DFT results

| Formula | Case | Method | Remark | Result |
|---|---|---|---|---|
| V_O near the Al2O3/Al0.25Ga0.75N(0001) interface | depth 0.8 Å in the amorphous Al2O3 from interface 1 (Ga-polar (0001) Al0.25Ga0.75N/a-Al2O3), site with 2 Al and 1 Ga neighbours | r2SCAN | one site in one model; a metastable level in HSE06; the same calculation in HSE06 missed its lab check | E(+1/0) − EV, with EV of Al0.25Ga0.75N 1.53 eV |
| B-O bond cleavage in B(OH)2-OSi(OH)3 (a borosilicate glass cluster model) by F⁻ in aqueous solution | 6 extra explicit H2O, [etchant] = 1 M, associative pathway | PBE0-D3(BJ)/SMD//B3LYP-D4 | this method missed its lab check; the change with temperature is unreliable | log10(k_Eyring/s⁻¹) per bond at 80 °C with 1 mol/L etchant 4.3 |